DFT (r2SCAN) gives tetragonal Fe19GaN5 [P4/m, No. 83] an EFG V_zz (Ga) of 0.05 ×10²¹ V/m², a (V_xx − V_yy)/V_zz at the Ga site of 0.00, a Ga quadrupolar coupling magnitude of 0.211 MHz and a position of the highest-frequency peak in the gallium NQR spectrum of 0.106 MHz. hybrid DFT (HSE06) predicts that orthorhombic Sr2MnSnSe5 [Cmc2_1, No. 36] has a computed minimum direct band gap of 0.71 eV and a computed band gap with SOC of 0.67 eV. hybrid DFT (HSE06) predicts that Fe2NbBr8 [C2/m] has a computed band gap of 1.51 eV. DFT (r2SCAN) gives tetragonal BaAgZnSn2 [I-4m2, No. 119] a Sn 5s orbital occupancy per atom of 1.6, an occupied Sn 5s band center relative to the Fermi level of -7.42 eV, a Sn 5p orbital occupancy per atom of 3.6 and an occupied Sn 5p band center relative to the Fermi level of -2.41 eV. r²SCAN+rVV10 predicts that tetragonal AgTe2Se [I4mm, No. 107] has a plasma energy ħω_p of 5.52 eV, an RMS Fermi velocity of 10.8 ×10⁵ m/s, an electrical resistivity times electron MFP of 19.8 ×10⁻¹⁶ Ω m², a minimum plasma energy ħω_p of 2.86 eV, a largest principal value of ω_p of 6.45 eV and a resistivity scaling figure of merit ρλ for the best axis of 15.9 ×10⁻¹⁶ Ω m². DFT (r2SCAN) predicts that rhombohedral Ca3Ta4O12F2 [R-3m, No. 166] has a dE_g/dP of 21.4 meV/GPa, a computed band gap volume deformation potential of -3.08 eV and a bulk modulus B of 144 GPa. DFT (r2SCAN) predicts that hexagonal MoCrIr6 [P-6m2, No. 187] has an unscreened intraband plasma energy of 5.36 eV, a minimum Drude plasma frequency over polarization directions of 5.06 eV, a solar absorptivity of the opaque material of 35 %, a visible transmittance T_vis at a film thickness of 10 nm of 9 %, a width of the hyperbolic frequency range of 0.00 eV and an avg. Im ε_inter for λ from 800 to 2500 nm of 48. r²SCAN+U gives monoclinic Li2Cr(AsO4)(CO3) [P2_1/m, No. 11] an electron effective mass of 1.20 mₑ.